DFT results

[r²SCAN] La6RhPt2 in P2_1/c, #14: atomisation energy per atom including spin-orbit effects = 5.07 eV per atom
[r²SCAN] MgPtO3 in R3c, #161: atomisation energy per atom including spin-orbit effects = 4.66 eV per atom